Computed values

Calculations on ThNi2Si2 (I4/mmm) with r²SCAN yield a share of sunlight that a flat surface absorbs of 48 %, a plasmonic quality −ε1/ε2 at 633 nm of 0.00, a reflectance at 633 nm of 47 %, a contrast of the reflectance between polarisations at 633 nm of 4 points and a ratio of the second-greatest to the greatest of the three principal plasma energies of 0.75.
Calculations on Li2Ti2CO2 (R-3m) with r2SCAN+rVV10 yield a share of sunlight that a flat surface absorbs of 49 %, a plasmonic quality −ε1/ε2 at 633 nm of 0.00, a reflectance at 633 nm of 41 % and a contrast of the reflectance between polarisations at 633 nm of 6 points.
Calculations on Zr3Be2C4 (R-3m) with r2SCAN+rVV10 yield a share of sunlight that a flat surface absorbs of 56 %, a plasmonic quality −ε1/ε2 at 633 nm of 0.00 and a reflectance at 633 nm of 39 %.
Calculations on SrPtBi (P-6m2) with r2SCAN+rVV10 yield a share of sunlight that a flat surface absorbs of 51 % and a mean absorption of a small sphere in water from 400 to 700 nm of 14.8 μm² per μm³.
With r²SCAN, we obtain for NbSb2S2 (P-6m2) a share of sunlight that a flat surface absorbs of 36 %, a plasmonic quality −ε1/ε2 at 633 nm of 0.10, a reflectance at 633 nm of 54 % and a transmittance of daylight through a film 10 nm thick of 35 %.
Calculations on CaPtIn2 (Cmcm) with r²SCAN yield a share of sunlight that a flat surface absorbs of 41 %, a plasmonic quality −ε1/ε2 at 633 nm of 0.17, a reflectance at 633 nm of 55 %, a transmittance of daylight through a film 10 nm thick of 29 %, a contrast of the reflectance between polarisations at 633 nm of 4 points and a mean ε2 of the transitions between bands from 800 to 2500 nm of 23.0.
Calculations on Hf3ZnN (Cmcm) with r2SCAN+rVV10 yield a share of sunlight that a flat surface absorbs of 49 %, a plasmonic quality −ε1/ε2 at 1550 nm of 0.43, a reflectance at 1550 nm of 64 % and a contrast of the reflectance between polarisations at 1550 nm of 35 points.
Calculations on YNi2Ge2 (I4/mmm) with r²SCAN yield a share of sunlight that a flat surface absorbs of 45 %, a plasmonic quality −ε1/ε2 at 633 nm of 0.00, a reflectance at 633 nm of 40 %, a transmittance of daylight through a film 10 nm thick of 40 %, a contrast of the reflectance between polarisations at 633 nm of 14 points and a mean ε2 of the transitions between bands from 800 to 2500 nm of 23.0.